Computed values

With LAK ΔSCF on r2SCAN geometries, we obtain for an O atom (neighbours Ga at 1.82 Å (which has 4 O), Ga at 1.91 Å (4 O), Ga at 1.92 Å (4 O); 1.72 Å from the defect) at an O vacancy (charge +2; the missing O was bonded to 2 Ga and 1 Zn; nearest metals Ga at 1.8 Å, Zn at 2.3 Å, Ga at 2.4 Å, Ga at 3.1 Å and Ga at 3.1 Å) in amorphous Ga-Zn oxide (Ga:Zn = 2:1) (remark: not checked against measurements; a learned potential made the glass; without the cell's charged background, about 0.2 eV higher per unit of positive charge) an O 1s binding energy relative to the average for oxygen in the defect-free film of 0.94 eV.
With r2SCAN ΔSCF, we obtain for an O atom (bonded to 3 Hf at 2.02 to 2.26 Å; 2.4 Å from the defect's centre; 4.5 Å into the monoclinic HfO2(010) from the electrode's outer plane) at an O vacancy (4.4 Å into the monoclinic HfO2(010) from the electrode's outer plane) in a stack of monoclinic HfO2(010) between TiN(001) electrodes (remark: atoms' shifts narrowly missed their lab check; one small model of the interface; the stack has a lower, rebuilt form) an O 1s core-level shift (CLS) referenced to the same atom in the defect-free cell of 0.31 eV.
Calculations on the O atom (of those within 4 Å) whose 1s level changes most at an O vacancy (charge 0) in amorphous Ga-Zn oxide (Ga:Zn = 1:2) with HSE06 ΔSCF on r2SCAN geometries (remark: not checked against measurements; a learned potential made the glass; some sites include a lasting rearrangement of the glass) yield a ΔEB(O 1s) relative to the O average in the defect-free film (mean of 28 sites) of -0.24 eV, a lowest of 28 site-resolved oxygen 1s binding-energy shifts, with the oxygen mean in the defect-free film taken as zero of -0.97 eV, a highest O 1s core-level shift among 28 sites, relative to the mean O 1s binding energy of the defect-free film of 1.14 eV, a site-to-site variation (1σ) in the O 1s core-level shift across 28 sites of 0.58 eV, an average O 1s binding energy of the 6 sites bonded to 2 Ga and 1 Zn minus the average for O in the defect-free film of 0.15 eV and an average O 1s binding energy of the 5 sites bonded to 1 Ga and 2 Zn minus the average for O in the defect-free film of -0.46 eV.
With PBEsol ΔSCF on HSE06 geometries, we obtain for an O atom (bonded to 2 Ga at 1.81 to 1.85 Å and 2 Zn at 2.18 to 2.27 Å; 3.3 Å from the defect's centre; 3.5 Å into the amorphous InGaZnO4 from the interface) at an O vacancy with added Cl (charge +1; 2.5 Å into the amorphous InGaZnO4 from the interface) in a stack of non-crystalline SiO₂ layer over a non-crystalline InGaZnO₄ underlayer (remark: atoms' shifts narrowly missed their lab check; one small model of the interface; includes a wider rearrangement of the stack) an O 1s core-level shift (CLS) referenced to the same atom in the defect-free cell of 0.44 eV, an initial-state part of the defect-induced O 1s BE shift (same atom, with vs. without the defect) of 0.41 eV and a final-state component of the O 1s CLS vs. the same atom in the defect-free cell of 0.03 eV.